Calculated properties

Hf2TaMn3 in P63/mmc, (0001) surface by r2SCAN+rVV10 => surface energy 2.63 J/m2
BiRb₃Se₃ in P2₁3 by r2SCAN+rVV10 => density 4.55 g/cm³, energy above competing phases -55 meV/atom, cohesive energy 3.00 eV/atom
CaCrO₆Te in P3̄1c, (101̄2) slab by HSE06, as a correction to r2SCAN+rVV10 => ionisation energy by HSE06 7.83 eV, electron affinity by HSE06 at the most stable face 5.05 eV
F₂O₂Sr₂ in C2/m by the study of doping limits (r2SCAN, against HSE06's band edges) => n-type doping limit below the conduction-band bottom 3.34 eV, p-type doping limit above the valence-band top 0.17 eV
Zr4C3 in C2/m, dilute Mo solute by DFT (r2SCAN) => heat of solution of Mo 1.03 eV, heat of solution of Mo at saturation 1.12 eV, change of volume by one atom of Mo -6.0 Å³
Mg2Ni4C in I4/mmm by DFT (r2SCAN) => volume 13.0 Å³/atom
CdO₂Rb₂ in Pbcn by DD-RSH-CAM with spin-orbit coupling => calculated band gap 4.25 eV
La2ZnPtO6 in P21/c by hybrid DFT (HSE06) => magnetic moment 0.00 μB/atom
Ir₂Mo in Pnma by DFT (r2SCAN) => bulk modulus 350 GPa
Ag₂SbSe₃ in Pnma, (010) slab by the study of adsorption in HSE06+D4 (starting from r2SCAN+rVV10's structures) => adsorption energy of H by HSE06+D4 -0.19 eV
Ge₃Se₂Te in Cm by r2SCAN+rVV10 => magnetic moment 0.00 μB/atom
AlMo₂ in P3̄m1 by RPBE (remark: −1.66 eV on another face) => adsorption energy of N by RPBE -1.10 eV
La2ScSi2 in P4/mbm, (310) surface by r2SCAN+rVV10 => surface energy 1.30 J/m2
MgZnSn2As4 in I-4, Nb on Sn's site by the study of a defect (r2SCAN+rVV10, against HSE06's band edges) => defect's formation energy in mid-gap, under the growth that favours it 2.22 eV, defect's formation energy in mid-gap on its cheapest site, under the growth that favours it 2.22 eV
Bi₈La₄Zn₃ in I4̄2m, (103) slab by r2SCAN+rVV10 => surface energy 0.76 J/m2
BiSc₂Se in R3̄m, compare: mixture by BEEF-vdW against the same mixture relaxed again => energy in BEEF-vdW above the mixture of its competing phases 54 meV per atom